DFT results

Compound  Space group  Case  Method  Remark  Energy relative to the Fm-3m order [meV/atom]
Rb2ScAgBr6  P4/mmm  P4/mmm order with 33% unlike pairs  LDA  doubtful: it includes the strain energy of another functional's geometry  45.00
ScPb2SbO6  P4/mmm, #123  P4/mmm ordered phase, 33% dissimilar pairs  PBE0  doubtful: it includes the strain energy of another functional's geometry  71.30
Sr2TiSnO6  P4/mmm  P4/mmm order with 33% unlike pairs  LDA  doubtful: it includes the strain energy of another functional's geometry  9.642
BYNO  P4/mmm, #123  P4/mmm ordered phase, 33% dissimilar pairs  PBE  -  122.1